| Compound | Symmetry | Functional | Remark | net magnetization [μ_B/atom] |
|---|---|---|---|---|
| Zn2Ta2O7 | Fd-3m | r²SCAN | - | 0.00 |
| NaCeFe₄As₄ | P4/mmm, tetragonal | r²SCAN | - | 0.00 |
| Ti2VO5 | C2/c | r2SCAN+U | - | 0.00 |
| Zr₂PSe₂ | P6₃mc, hexagonal | vdW-DF-cx | - | 0.00 |
| Fe5Co2 | R-3m | r²SCAN | - | 2.47 |
| PbLa₁₆Ni₇Ir₈O₄₈ | P1̄, triclinic | r2SCAN+U | the magnetic order is undecided | 0.05 |
| spinel Mg₂GeO₄ | - | r2SCAN+U | - | 0.00 |
| HfGaGe | Cmcm | r2SCAN+rVV10 | - | 0.00 |
| Ba₂₄Sr₇MgO₃₂ | R3m, rhombohedral | r2SCAN0 | - | 0.00 |
| NiRh2 | Immm | r²SCAN | - | 0.56 |
| 6H-LiBa₃Ir₂O₉ | - | r²SCAN | the magnetic order is undecided | 0.00 |
| CaSn2O5 | Cmcm | HSE06 | - | 0.00 |
| InNbO₃ | R3̄, rhombohedral | r²SCAN | - | 0.00 |
| Zr₂MoPd | Fm3̄m, cubic | r²SCAN | - | 0.00 |
| NaTl(SO₄)₂ | C2/m, monoclinic | r2SCAN+rVV10 | - | 0.00 |
| CsZn2(BO3)Cl2 | R32 | HSE06 | - | 0.00 |